First-principles data

formula & space group & system & functional & remark & principal ²⁹Si hyperfine value (smallest in size) [MHz] & principal ²⁹Si hyperfine value (middle in size) [MHz] & principal ²⁹Si hyperfine value (largest in size) [MHz] \\
\hline
4H-silicon carbide & - & boron dopant on a silicon site adjacent to a magnesium dopant on a silicon site, 4H polytype, charge 0, spin 3/2, on the quasi-cubic site of Si and the quasi-cubic site of Si, about C1 symmetry, nucleus: Si with 4 C at 1.85 to 1.88 Å, 5.08 Å from the atom with the most spin & hybrid DFT (HSE06) & the ground state is unsure; the isotropic part lacks core polarization & 9.42 & 10.2 & 10.7 \\
diamond cubic Si & Fd-3m & Zn on Si's site next to interstitial Cr, charge 0, spin 2, about Cs symmetry, nucleus: Si with 4 Si at 2.33 to 2.41 Å and 1 Cr at 2.55 Å, 2.55 Å from the atom with the most spin & hybrid DFT (HSE06) & the isotropic part lacks core polarization & 8.49 & 9.62 & 11.2 \\
beta-Si3N4 & P63/m & C on Si's site next to Mg on Si's site, charge -1, spin 1/2, about C1 symmetry, nucleus: Si with 4 N at 1.68 to 1.75 Å, 3.25 Å from the atom with the most spin & hybrid DFT (HSE06) & the isotropic part lacks core polarization & 11.2 & 12.8 & 13.6 \\